Calculated properties

We ran ωB97M-V//ωB97X-D3(BJ) on the reactant-side complex (gas-phase protolysis, W(NH2)2F4 + NH3 → W(NH2)3F3 + HF) (2S+1 = 1) (remark: not checked against measurements) and found that its H(298 K) − ΣH(free reactants, 298 K) is -58.6 kJ/mol. When Si–O hydrolysis of SiF3–OGe(OH)3 (cluster model of SiGe oxide) in aqueous solution with H3PO4 assistance (3 additional explicit water molecules, 1 M etchant, associative mechanism) is calculated with ωB97M-V/C-PCM//B3LYP-D4 (remark: this method missed its lab check; the change with temperature is unreliable), the log10 of the per-bond transition state theory rate in s⁻¹ at 80 °C in 1 M etchant is 4.0 and the log10 of the per-bond transition state theory rate in s⁻¹ at 160 °C in 1 M etchant is 3.3. We ran harmonic transition-state theory on optB88-vdW//rev-vdW-DF2 on the splitting of surface-bound Al(CH3)2Cl into surface-bound Al(CH3)2 and Cl on the Al/Sc-terminated (111) face of Al3Sc already carrying 8.6 CH3 adsorbates per square nanometer (1.16 nm² surface supercell) (remark: the same calculation in rev-vdW-DF2 missed its lab check on clean surfaces' barriers; may be too fast, as any rise to the separated fragments isn't counted) and found that its log₁₀ of the forward rate constant k_f (s⁻¹) at 200 °C is -3.7, its log₁₀ of the forward rate constant k_f (s⁻¹) at 300 °C is -1.1, its log₁₀ of the forward rate constant k_f (s⁻¹) at 400 °C is 0.8 and its log10 of the reactive sticking probability at 300 °C, assuming no blocking by the layer is -11.7. We ran r²SCAN on Ar trapped at a vacancy of Ta in Ta2N in P-31m (Ar next to 4 N and 5 Ta) and found that its Bader charge on Ar is -0.22 e and its V_Bader(Ar) is 14.8 Å³. When a C atom (in C2H5N; bonded to 3 H and N) of the adsorbed product of the step NMe2* → MeN=CH2* + H* (earlier: NMe2 is adsorbed alone) on uncovered (111) face of iridium (adsorbate coverage of 0.98 per nm²) is calculated with PBEsol ΔSCF on r2SCAN+rVV10 geometries (remark: its lab check passed, but had no case like this; the product may have lower forms), the C 1s binding energy (referenced to the Fermi level, calibrated to one measured line) is 284.91 eV. When O-vacancy defect near the interface between Al2O3 and GaN(0001) (2.9 Å into the amorphous Al2O3 from interface 2, the N face, (000-1), of GaN against Al2O3, total charge +1, reaction: H in the O vacancy → the vacancy + H on a nearby anion) is calculated with HSE (remark: one path at one site in one model; the products have a lower arrangement; not checked against measurements), the reverse barrier is 0.53 eV and the energy of the final state relative to the initial state is 1.80 eV. We ran one-shot HSE06 on r2SCAN+rVV10 orbitals and geometries on a free-standing (111) film of 6 cation layers cut from monoclinic (P21/c) Hf0.5Zr0.5O2 (Hf and Zr in alternate planes, bare, doped with 1 Ti for Hf per 49 Å² cell, dopants in the outermost cation layer) (remark: not checked against measurements) and found that its doping reaction energy (reactant: rutile TiO2, by-product: monoclinic HfO2) is -0.053 eV per Ti. We ran ωB97X-D3(BJ) on the product complex of the gas-phase ligand exchange Cu(dmap)2 + Al(CH3)2Cl → Cu(dmap)Cl + Al(dmap)(CH3)2 (doublet; dmap: 1-dimethylamino-2-propoxide) and found that its ΔS with respect to the free reactants at 298 K and 1 bar is -213.1 J/(mol K), its d(O–Al) of the additional bond between the reactants is 1.94 Å, its order of the additional oxygen-aluminum bond between the two reacting species from Mayer analysis is 0.46, its sum of Hirshfeld charges on the atoms of the first reactant is 0.55 e and its N_α − N_β on the first reactant fragment is 0.92. We ran HISS + one-dimensional multiphonon theory with HSE06 coupling on B on the Ga site paired with Fe on the Ga site in gallium(III) nitride (spin-polarized, total moment 5 μB at charge state 0 and 4 μB at charge state -1) (remark: other routes probably dominate; such values missed their lab check badly, and real capture can be far faster) and found that its electron capture cross-section σ_n at room temperature via direct multiphonon emission, defect charge q = 0 before capture is 3.4e-20 cm². We ran PBE0-D3(BJ)//ωB97X-D3(BJ) on gaseous Mo(SiBrCl2)Br3 (remark: the singlet is spin-contaminated, so the true gap may be twice this) and found that its singlet–triplet gap (E_S − E_T) is 33.9 kJ/mol. We ran PBEsol on r2SCAN geometries on Be diffusion via vacancies in ruthenium monosilicide in Pm-3m, #221 (at a Ru lattice site with a paired Ru vacancy, rich limits bounded by the pure elements or by spontaneously forming vacancies, no competing compounds included) (remark: the same calculation in r2SCAN missed its lab check; an upper bound; diffusion in real samples may be far faster) and found that its diffusion activation energy at the equilibrium vacancy concentration under Ru-rich conditions is 4.76 eV and its diffusion activation energy at the equilibrium vacancy concentration under Si-rich conditions is 3.84 eV. We ran ωB97M-V/SMD//B3LYP-D4 on the hydrolysis of the Si-Si bond in SiH2(SiH3)-SiH3 (a cluster model of silicon) in aqueous solution (direct mechanism in pure water, no adduct, 6 extra explicit H2O) (remark: this method missed its lab check) and found that its overall free-energy barrier ΔG‡ (25 °C, largest climb from the reactants or any earlier minimum) is 119.4 kJ/mol and its per-bond log10 TST rate (rate in s⁻¹) in water alone at T = 25 °C is -8.1.